Computed values

MgScY₂(110) surface [P4mm, No. 99], 12.4 Å slab / HSE06 (remark: doubtful: it includes the strain energy of another functional's geometry) / surface energy per unit area: 1.0 J/m2
N₄W₃Zr₃(100) surface [C2, No. 5], 11.8 Å slab / r2SCAN / surface energy per unit area: 2.1 J/m2
Fe₃Ga₂Nb(101̄0) surface [P3̄m1, No. 164], 7.1 Å slab / MACE-MPA-0 (machine-learned potential) / surface energy per unit area: 2.0 J/m2
HgMg₂Te₅Zn₂(100) surface [Imm2, No. 44], 8.9 Å slab / HISS (remark: doubtful: it includes the strain energy of another functional's geometry) / surface energy per unit area: 0.3 J/m2
Ti2Bi [I4/mmm], (100) surface, 4.1 Å film / LDA (remark: doubtful: it includes the strain energy of another functional's geometry) / surface energy per unit area: 1.5 J/m2
Au₅SrZn(100) surface [I4̄m2, No. 119], 10.7 Å slab / HSE06 (remark: doubtful: it includes the strain energy of another functional's geometry) / surface energy per unit area: 0.8 J/m2
B19 PtV(001) surface, 4.7 Å slab / MEAM (force field) / surface energy per unit area: 2.3 J/m2
AcCuTeO6 [P312], (11-20) surface, 10.4 Å film / r2SCAN / surface energy per unit area: 1.3 J/m2
IrPtRh₂(112̄0) surface [R3̄m, No. 166], 6.8 Å slab / r2SCAN / surface energy per unit area: 2.6 J/m2
AsGaInN(010) surface [Cm, No. 8], 9.2 Å slab / r2SCAN+rVV10 (remark: doubtful: it includes the strain energy of another functional's geometry) / surface energy per unit area: 0.4 J/m2
Al₂Co₃Ti₅(110) surface [P4/mmm, No. 123], 8.1 Å slab / PBEsol / surface energy per unit area: 1.9 J/m2
Ca₃La₂(112̄0) surface [R3̄m, No. 166], 7.5 Å slab / PET-MAD-S 1.6 (machine-learned potential) / surface energy per unit area: 0.7 J/m2